lanthanum tungsten nitride (LaWN3) (space group Pna21) by hybrid DFT (HSE06) -> volume 12.8 Å³/atom
BaSr2BiBr3 (space group P4/mmm) by hybrid DFT (HSE06) -> volume 41.5 Å³/atom
TiBe4N4 (space group P2/c) by DFT (r2SCAN) -> volume 7.9 Å³/atom
Sn3Be19Ge20P38 (space group P2) by r2SCANh -> volume 18.0 Å³/atom
SnMgCaTe3 (space group P3m1) by r2SCAN+rVV10 -> volume 30.1 Å³/atom
ordered Mg0.5Zn0.5Te0.5Se0.5 (space group P3m1) by hybrid DFT (HSE06) -> volume 27.8 Å³/atom
Zr3O3N2 (space group P-1) by DFT (r2SCAN) -> volume 14.3 Å³/atom
Hf5RbN6 (space group P63/mmc) by DFT (r2SCAN) -> volume 13.0 Å³/atom
Pt9Cr2Mg (space group P4/mmm) by DFT (r2SCAN) -> volume 14.9 Å³/atom
WNb4BaKO9 (space group P4mm) by DFT (r2SCAN) -> volume 12.9 Å³/atom
BeSr2SiF2 (space group P63/mmc) by r2SCAN+rVV10 -> volume 18.7 Å³/atom
Sn7Co16Fe7HfP (space group F-43m) by DFT (r2SCAN) -> volume 13.2 Å³/atom
Ag3AsSe4 (space group Pmn21) by DFT (r2SCAN) -> volume 25.3 Å³/atom
Nd2ScSi2 (space group P4/mbm) by DFT (r2SCAN) -> volume 24.2 Å³/atom
MgCaAsI (space group R-3m) by r2SCAN+rVV10 -> volume 29.2 Å³/atom
Ag2CdSiS4 (space group Pmn21) by hybrid DFT (HSE06) -> volume 22.5 Å³/atom
Bi8Ni8Y10CsTe4 (space group Pm) by r2SCAN+rVV10 -> volume 27.1 Å³/atom
Cu2BiSbS4 (space group Cm) by r2SCAN+rVV10 -> volume 21.2 Å³/atom
SrCa2WO6 (space group R3) by hybrid DFT (HSE06) -> volume 13.7 Å³/atom
Ba3HgP8F48 (space group Amm2) by DFT (r2SCAN) -> volume 15.1 Å³/atom
Nb8TlP4Se8 (space group P-6m2) by r2SCAN+rVV10 -> volume 22.3 Å³/atom
IrY3O6 (space group R-3) by hybrid DFT (HSE06) -> volume 13.7 Å³/atom
Zr2ZnN3 (space group R3m) by DFT (r2SCAN) -> volume 12.3 Å³/atom
RuAsSe (space group P21/c) by r2SCAN+rVV10 -> volume 17.5 Å³/atom